Calculated properties

According to r2SCAN, Mn6NiGaN2 (Fm-3m, cubic) has a lattice mismatch strain with Ni(111) for the best simple match that retains symmetry of 11.4 %.